Computed values

According to HSE06, Sc4Ni8Pt8ZnAu3 [Fmm2] (remark: doubtful: it includes the strain energy of another functional's geometry) has an energy relative to the composition-weighted average of ScNi₂Pt₂Au and ScNi₂Pt₂Zn in their Imm2 forms of -7.702 meV per atom. According to BEEF-vdW, Sc₂Ni₄Pt₄ZnAu [Pmm2, No. 25] (remark: doubtful: it includes the strain energy of another functional's geometry) has an energy relative to the composition-weighted average of ScNi₂Pt₂Au and ScNi₂Pt₂Zn in their Imm2 forms of -6.943 meV per atom.